We ran r2SCAN+U on V(CO3)2 [I-42d] and found that its EFG Vzz (V) is 10.3 ×10²¹ V/m², its EFG asymmetry parameter η at the V site is 0.27, its magnitude of the V quadrupole coupling constant is 13.0 MHz, its highest V NQR frequency is 2.76 MHz, its EFG Vzz (C) is 2.39 ×10²¹ V/m² and its EFG asymmetry parameter η at the C site is 0.34.
When C7H6Cl2N2S [P-1] is calculated with r2SCAN+rVV10, the EFG Vzz (S) is 21.6 ×10²¹ V/m², the EFG asymmetry parameter η at the S site is 0.42, the magnitude of the S quadrupole coupling constant is 36.3 MHz and the highest S NQR frequency is 18.7 MHz.
When Cs2SiO2(OH)2 [P-1] is calculated with r2SCAN, the EFG Vzz (Si) is -4.34 ×10²¹ V/m² and the EFG asymmetry parameter η at the Si site is 0.97.
We ran r2SCAN on Ta4CSe5 [C2/m] and found that its EFG Vzz (C) is -1.32 ×10²¹ V/m² and its EFG asymmetry parameter η at the C site is 0.40.
We ran r2SCAN on Ca2MgZn7 [P-4m2] and found that its EFG Vzz (Ca) is 1.21 ×10²¹ V/m², its EFG asymmetry parameter η at the Ca site is 0.42, its magnitude of the Ca quadrupole coupling constant is 1.19 MHz, its highest Ca NQR frequency is 0.251 MHz, its EFG Vzz (Mg) is -0.60 ×10²¹ V/m² and its EFG asymmetry parameter η at the Mg site is 0.00.
When Mg4In3Ga2 [C2/m] is calculated with r2SCAN, the EFG Vzz (Ga) is -1.21 ×10²¹ V/m², the EFG asymmetry parameter η at the Ga site is 0.88, the magnitude of the Ga quadrupole coupling constant is 5.02 MHz and the highest Ga NQR frequency is 2.81 MHz.
When Mg4Ni3Cu [P4/mmm] is calculated with r2SCAN, the EFG Vzz (Mg) is -0.21 ×10²¹ V/m², the EFG asymmetry parameter η at the Mg site is 0.82, the magnitude of the Mg quadrupole coupling constant is 0.995 MHz, the highest Mg NQR frequency is 0.271 MHz, the EFG Vzz (Cu) is 0.29 ×10²¹ V/m² and the EFG asymmetry parameter η at the Cu site is 0.00.
When TlAlIrO6 [P-31c] is calculated with r2SCAN, the EFG Vzz (O) is 7.91 ×10²¹ V/m², the EFG asymmetry parameter η at the O site is 0.52, the magnitude of the O quadrupole coupling constant is 4.90 MHz and the highest O NQR frequency is 1.40 MHz.